DFT results

DFT (PBE) predicts that Si4TiZr (0 1 0) in No. 11 (t_film = 3.6 Å) has a surface formation energy of 1.58 J/m^2.
SevenNet-l3i5 (machine-learned potential) gives N3TiZr2 (10-10) in No. 164 (t_film = 5.5 Å) a surface formation energy of 2.10 J/m^2.
DFT (PBEsol) predicts that CuPt-ordered AlInP2 (11-20) in No. 160 (t_film = 8.0 Å) has a surface formation energy of 0.78 J/m^2.
PET-OMAD-S (machine-learned potential) predicts that SeSn3Te2 (10-10) in No. 164 (t_film = 15.1 Å) has a surface formation energy of 0.40 J/m^2.
DFT-LDA gives HfSiV (1 0 0) in No. 129 (t_film = 9.1 Å) (remark: doubtful: it includes the strain energy of another functional's geometry) a surface formation energy of 2.94 J/m^2.
DFT (PBEsol) gives the (001) surface of Co2CuAl in C2/c (4.1 Å film) a surface formation energy of 1.83 J/m^2.
DFT (PBE) gives the (100) surface of CoNi2Si6 in I4/mmm (3.8 Å film) a surface formation energy of 1.42 J/m^2.
In experiments on the (111) surface of CaF2 (Fm-3m), the surface energy is 0.45 J/m² ((111) face, 298 K). DFT-LDA gives cubic CaF2 (1 1 1) (t_film = 9.2 Å) a surface formation energy of 0.56 J/m^2.
MACE-MPA-0 (machine-learned potential) predicts that Cs2NiO2 (1 1 0) in No. 139 (t_film = 6.2 Å) has a surface formation energy of 0.12 J/m^2.
MACE-MPA-0+D3(BJ) (machine-learned potential) gives MgO6Zn5 (10-10) in No. 157 (t_film = 14.6 Å) a surface formation energy of 1.26 J/m^2.
SevenNet-0 (machine-learned potential) predicts that As2Fe2Sr (1 0 0) in No. 139 (t_film = 7.9 Å) has a surface formation energy of 0.96 J/m^2.
DFT (PBEsol) gives rocksalt NZr (0 0 1) in No. 225 (t_film = 20.5 Å) a surface formation energy of 1.61 J/m^2.